DFT results

| Formula | System | Method | Remark | Result |
|---|---|---|---|---|
| Al(CH3CH(CH2)CH3)I* decomposition to AlI* and CH3CH(CH2)CH3* on the Al termination of Al3Ta(110) | - | rev-vdW-DF2 | this method missed its lab check | intrinsic activation energy of the surface step, from the adsorbed reactant 0.68 eV |
| gaseous SiCl2(NHMe2)⁺ | doublet, cation of: dichloro(dimethylamine)silicon | ωB97X-D3(BJ) | - | Si partial atomic charge (Hirshfeld) 0.41 e; Hirshfeld charge per Cl atom 0.00 e; Hirshfeld charge on the dimethylamine ligand 0.59 e; Hirshfeld spin population ρ_spin(Si) 0.68; integrated spin density on each Cl atom (Hirshfeld partitioning) 0.11; Hirshfeld spin population on the dimethylamine ligand 0.1 |
| Pt in place of one Si atom in the top plane of the Si-terminated MnP-type RhSi(011) surface | axes b < a < c | BEEF-vdW on rescaled rev-vdW-DF2 geometries | the same calculation in rev-vdW-DF2 missed its lab check on pure metals | energy to replace one silicon atom with platinum using the elemental solids as reservoirs 1.72 eV; E_seg (vs. equivalent site 4.2 Å deep, negative when this site is preferred) -1.18 eV |
| clean W(100) surface | one impact of a neutral 25 eV He atom, incident along the normal, on a line that passes 1.36 Å from W at the top and 1.23 Å from W 1.5 Å below the top, slab at 0 K, at the moment of the greatest force on the projectile | r2SCAN | not checked against measurements; one trajectory, not a mean | potential energy V (zero for the slab at rest with the projectile far away) 16.02 eV |
| gaseous MoCp2H2 | name: bis(cyclopentadienyl)dihydridomolybdenum | ωB97M-V//ωB97X-D3(BJ) | - | E(cation//cation) − E(cation//neutral) -0.19 eV |
| aqueous cleavage of the Si-N bond of Si(SiH3)(NH2)2-NHSiH3 (a cluster model of silicon-rich nitride) by HF2⁻ | 3 further explicit waters, etchant at 1 mol/L, an alternative to the lowest path found, associative path | PBE0-D3(BJ)/SMD//B3LYP-D4 | this method missed its lab check; ωB97M-V's Si-N barriers are far below those from measured etch rates | Gibbs energy of activation at 25 °C taken as the largest increase from the reactants or any preceding minimum 76.5 kJ/mol |
| gas-phase dissociative electron attachment e⁻ + AlMeCl2 → AlCl2⁻ + CH3 | - | ωB97M-V//ωB97X-D3(BJ) | not checked against measurements | thermochemical onset at 0 K 1.23 eV |
| SiO2(0001) (α-quartz, 9.7 geminal SiOH/nm²) | ordered monolayer of the aminosilane C22H49NSi (O-H* + R-SiMe2(NMe2) → O-SiMe2R* + HNMe2, R = octadecyl), 1.95 molecules per nm², 2 per cell | r2SCAN+rVV10 on rev-vdW-DF2 geometries | not checked against measurements | SAM formation energy per molecule vs the unfunctionalized surface and gas-phase precursor (negative if exothermic) -1.87 eV |
| amorphous InGaZnO4 of low density (4.75 g/cm³) | O atom (neighbours In at 2.10 Å (which has 5 O), In at 2.11 Å (5 O), In at 2.14 Å (4 O); 2.19 Å from the defect) at an O vacancy holding one H (charge -1; as H on metal; the missing O was bonded to 3 In; nearest metals In at 2.0 Å, In at 2.2 Å, In at 2.3 Å, Ga at 3.2 Å and Zn at 3.6 Å) | r2SCAN | such values missed their lab check; a learned potential made the glass; it may ionize in a larger cell; metals trap two of the electrons, and in HSE06 such forms are almost never as stable as charge +1 | electric quadrupole coupling constant C_Q of the O-17 nucleus 3.68 MHz; asymmetry ηQ of the quadrupole coupling tensor 0.50 |
| cuprite (copper(I) oxide) | F dopant on an O site | r2SCAN with HSE06 band edges | a charge may not be stable; this method missed its lab check | maximum stable charge state 1 e |
| (111)-oriented CoSi2 with a bare surface ending in the atomic planes Si, Co, Si | surface Si atom (bonded to 4 Co; 2.9 Å below the surface's top heavy atom; one of 9 alike) | r2SCAN ΔSCF on r2SCAN+rVV10 geometries | its lab check passed, but had no case like this | Si 2p3/2 core-electron binding energy (CEBE) from EF on a scale anchored to one measured line 99.33 eV; Si 2p3/2 binding energy shift relative to the substrate peak -0.06 eV; initial-state Si 2p3/2 chemical shift referenced to the substrate signal -0.01 eV; ΔBE_final(Si 2p3/2) vs. substrate peak -0.05 eV |
| polar o-phase (Pca21) ZrO2 (001) film with 6 layers of metal ions and vacuum on both sides | polar axis c, with 1 H2O taken up on each face and 1 × (H⁺ taken off on the positive face and H⁺ added on the negative face) per 27 Å² cell | r2SCAN+rVV10 | not checked against measurements | average bond length of 3-fold coordinated O at the negative polar surface 2.12 Å; Bader charge averaged over O atoms bound to 3 cations on the face with negative polarization charge -1.33 e; ⟨d(M–OH)⟩ for OH bound to 1 cation on the P− face 2.05 Å; average Bader charge qB of OH attached to 1 cation on the negatively polarised face -0.69 e; mean bond length ⟨d⟩ between OH and its 2 cation neighbours on the face with negative bound charge 2.19 Å; average Bader charge of OH coordinated to 2 cations on the negatively polarized surface -0.68 e |